DFT results

DFT-r2SCAN run on TaRbSi3O9 (P-6c2) finished: electron mass (along c) = 1.2 m_e
r2SCAN+rVV10 run on AuLaS2 (Pc) finished: electron mass (along [10−1]) = 0.44 m_e, electron mass (along b) = 0.54 m_e, electron mass (at 20° from the normal to the bc plane) = 0.92 m_e
DFT-r2SCAN run on BaAsF5 (P-1) finished: electron mass (at 20° from the normal to the ab plane) = 3.3 m_e, electron mass (at 19° from [110]) = 3.7 m_e, electron mass (at 29° from a) = 9.3 m_e
r2SCAN+U run on Ba3Fe2PtO9 (P63mc) finished: electron mass (in the ab plane) = 1.7 m_e, electron mass (along c) = 33 m_e
r2SCAN+rVV10 run on C16H12N2O3 (P-1) finished: electron mass (at 20° from the normal to the ab plane) = 1.8 m_e, electron mass (at 13° from a) = 3.1 m_e, electron mass (at 21° from [1−10]) = 6.0 m_e
r2SCAN+rVV10 run on C15H17CuN5O (P21) finished: electron mass (at 23° from the normal to the bc plane) = 6.1 m_e, electron mass (along b) = 7.0 m_e, electron mass (at 4° from [10−1]) = 14 m_e
r2SCAN+rVV10 run on LaRbSe2 (P6_3/mmc) finished: electron mass (in the ab plane) = 0.70 m_e, electron mass (along c) = 0.68 m_e
DFT-r2SCAN run on K5HF4 (R-3m) finished: electron mass (in the ab plane) = 0.58 m_e, electron mass (along c) = 0.53 m_e
r2SCAN+rVV10 run on BiICl4 (C2/c) finished: electron mass (at 2° from [101]) = 0.59 m_e, electron mass (along b) = 4.5 m_e, electron mass (at 8° from [10−1]) = 12 m_e
r2SCAN+rVV10 run on NdSrCsBr6 (P-31c) finished: electron mass (in the ab plane) = 9.7 m_e, electron mass (along c) = 13 m_e
r2SCAN+rVV10 run on NbTl2LiS4 (Fddd) finished: electron mass (along a) = 0.72 m_e, electron mass (along b) = 1.9 m_e, electron mass (along c) = 3.1 m_e
r2SCAN+rVV10 run on C14H9Cl2N3O3S (P-1) finished: electron mass (at 9° from [110]) = 4.3 m_e, electron mass (along [1−10]) = 28 m_e
DFT-r2SCAN run on Sr4N2S (Cmcm) finished: electron mass (along c) = 0.33 m_e, electron mass (along b) = 0.37 m_e, electron mass (along a) = 0.37 m_e
r2SCAN+rVV10 run on ordered Rb0.5K1.5InBr3 (C2/m) finished: electron mass (along b) = 0.40 m_e, electron mass (at 23° from the normal to the ab plane) = 0.65 m_e, electron mass (along [10−1]) = 1.3 m_e
r2SCAN+U run on MnAlCrO4 (Imma) finished: electron mass (along c) = 0.91 m_e, electron mass (along b) = 1.1 m_e, electron mass (along a) = 1.5 m_e
r2SCAN+U run on NbFeLaBaO6 (I-4) finished: electron mass (in the ab plane) = 2.8 m_e, electron mass (along c) = 1.9 m_e